{"formula": "WO2", "sg": "P21/c", "xc": "r2SCAN+U", "crystallographic density D_x [g/cc]": 9.97, "experiment": "density = 10.8 g/cm³"}
{"formula": "Y8Si", "sg": "Pbcm", "xc": "r2SCAN", "largest atomic magnetic moment [Bohr magnetons]": 0.43, "J_s [T]": 0.18, "magnitude of the spin polarization at the Fermi level [%]": 10, "magnetic energy difference ΔE = E_other − E_FM (lowest-energy other order) [meV per magnetic atom]": 8}
{"formula": "W2RuSi3", "sg": "P2_1", "xc": "r2SCAN", "atomic volume [Å³ per atom]": 13.9}
{"formula": "Cu2RuO6", "sg": "P1", "xc": "r2SCAN", "atomic volume [Å³ per atom]": 11.6}
{"formula": "CaZnUO5", "sg": "Pnma", "xc": "r2SCAN", "crystallographic density D_x [g/cc]": 5.60, "signed distance to the hull of all other phases (positive above) [meV per atom]": 146, "energy of cohesion [eV atom⁻¹]": 5.77}
{"formula": "Cr2TiCN2", "sg": "P-3m1", "xc": "r2SCAN", "modulus of elasticity in shear [GPa]": 180, "elastic modulus (E) [GPa]": 436}
{"formula": "diamond-cubic Ge", "sg": "Fd-3m", "case": "(110) surface", "xc": "r2SCAN", "specific surface energy [J/m2]": 1.21, "experiment": "Ge (Fd-3m): surface energy = 1.06 J/m² ({111} implied)"}
{"formula": "BaY2Mg2C3", "sg": "P2_1/m", "xc": "r2SCAN", "atomic volume [Å³ per atom]": 21.9}
{"formula": "Cu9In5", "sg": "P-6m2", "xc": "r2SCAN", "atomic volume [Å³ per atom]": 15.8}
{"formula": "bismuth orthovanadate", "sg": "P4/nbm", "xc": "r2SCAN", "net magnetization [μ_B/atom]": 0.00}
{"formula": "Sn4GeS10", "sg": "R-3m", "xc": "HSE06", "calculated minimum direct band gap [eV]": 1.41}
{"formula": "Nd2Zr3N3", "sg": "P2/c", "xc": "r2SCAN", "atomic volume [Å³ per atom]": 17.4}